Computed values

We ran PBEsol on BiAuCaSe₃(010) surface (P2₁/m) (4.0 Å thick layer) and found that its mean nearest-neighbour (NN) spacing is 2.589 Å, its film thickness t from the outermost nuclear positions is 3.791 Å and its closest atom–atom distance is 2.451 Å.
When CuFeSb₂Te₂ (Pmc2₁) is calculated with PBEsol (remark: not the ground state), the DOS within ~0.4 eV of E_F is 0.639 states/eV per atom, the spin polarization P close to the Fermi level is -57.64 %, the Hill shear modulus is 15.68 GPa, the Young's modulus (Voigt–Reuss–Hill average) is 42.42 GPa, the largest normal-mode wavenumber at the simulation cell's Brillouin-zone center is 237.1 cm-1 and the largest local magnetic moment (spin contribution) is 2.389 μ_B.
We ran PBEsol on Ga4BP5 (R3m) and found that its wavenumber of the lowest-lying optical phonon at the Brillouin zone centre (negative if imaginary) is 60.79 cm-1.
We ran HSE06+D3 on a sheet of SiSe₂ (P4̄m2) (2L) and found that its mean nearest-neighbour (NN) spacing is 2.293 Å, its vertical distance between the top and bottom atoms is 9.042 Å and its avg. interlayer spacing is 6.138 Å.
We ran MVS on a neutral tellurium vacancy (VTe) (next to 3 Sb) in a sheet of ScSbSe₂Te (periodic cell with 30 atoms) (remark: doubtful) and found that its ionization potential is 5.10 eV.
When PtAl₂In₆O₈ (Fm3̄m) is calculated with HISS+SOC, the K_0 is 161 GPa.
We ran r2SCAN on the (100) surface of Rh2AgGa2 (P4/mbm) (10.6 Å film) and found that its mean nearest-neighbour (NN) spacing is 2.545 Å, its film thickness t from the outermost nuclear positions is 9.206 Å and its closest atom–atom distance is 2.473 Å.
When a chlorine atom occupying a sulfur lattice site (ClS) (site 3 of 5) in Hf₃S₅Te (P3m1) (on 1 of 20 sublattice sites) is calculated with r2SCAN, the DOS within ~0.4 eV of E_F is 0.258 states/eV per atom.
When the (010) surface of Ba2AgIn2 (C2/m) (7.8 Å film) is calculated with HSE06 (remark: doubtful: it includes the strain energy of another functional's geometry), the specific surface energy is 0.54 J/m2.
We ran PBEsol on a neutral Ti vacancy (next to 1 C and 5 N) in Ti4CrCN4 (C2/m) (30-atom cell) (remark: not the ground state; doubtful: the average over energy may be far from the value at the Fermi level itself, and can even change the other way) and found that its DOS within ~0.4 eV of E_F is 0.284 states/eV per atom.
When a (001) film of CsBH₄ (~14 Å thick, indexed on the ordered crystal's axes, outermost H replaced by Cl) is calculated with GW (G₀W₀@PBEsol), the calculated smallest valence-to-conduction band gap at the same k-point is 3.998 eV.
When a phosphorus atom occupying a tellurium lattice site (PTe) in HgAg₂GeS₃Te (Cm) (on 1 of 4 sublattice sites) is calculated with r2SCAN (remark: doubtful: the moment doesn't fit the electron count, so bands are partly filled on this k-mesh), the net spin magnetic moment per cell is 0.886 μ_B and the largest local magnetic moment (spin contribution) is 0.186 μ_B.
We ran PBEsol on Ni₃Pt₃Co (R3m) and found that its average volume per atom is 12.7 Å³/atom.
When GaIn₄N₅ (I4/m) is calculated with PBEsol, the average volume per atom is 12.0 Å³/atom.
When a sheet of SnVS₄ (Pmn2₁) (1-layer) is calculated with HISS, the calculated bandgap is 0.72 eV.
When a neutral selenium vacancy (VSe) (site 1 of 5) in SnGe₇Se₇Te (Pmm2) (periodic cell with 32 atoms) is calculated with r2SCAN (remark: doubtful: the cell's symmetry or starting geometry may have kept it from a lower structure), the mean outward displacement of first-shell atoms from the defect site is -0.031 Å and the maximum host-atom displacement Δr_max is 0.171 Å.
When PdCo₂Se₄ (C2/m) is calculated with PBEsol, the polycrystalline longitudinal sound velocity is 4.381 km/s, the polycrystalline shear wave velocity is 2.138 km/s and the Debye temperature derived from elastic moduli is 278.3 K.
We ran LDA on a sheet of Sn₃Se₂S₄ (P1̄) (1-layer) and found that its harmonic mean of the directional hole effective masses is 0.433 m0.
We ran r2SCAN on Al₂La₃Mg(110) surface (P4/mmm) (7.9 Å thick layer) and found that its DOS within ~0.2 eV of E_F is 1.055 states/eV per atom.
When PdIr₄Nb₅(101) surface (P4/mmm) (5.6 Å thick layer) is calculated with r2SCAN, the DOS within ~0.2 eV of E_F is 1.083 states/eV per atom.
When Zn7S3TeSe3 (Cm) is calculated with HSE06, the calculated bandgap is 1.89 eV.
When ZnMgO₂(001) surface (I4₁/amd) (6.4 Å thick layer) is calculated with PET-OMat-S (machine-learned potential), the specific surface energy is 0.69 J/m2.
We ran rVV10 on a neutral Te vacancy (site 2 of 8) in W2TiMoTe8 (P3m1) (36-atom cell, from the pure elements) and found that its ΔE_f is 2.12 eV.
When Ti8Al7Ge (Imma) (far pair) is calculated with AM05, the DOS within ~0.4 eV of E_F is 0.850 states/eV per atom.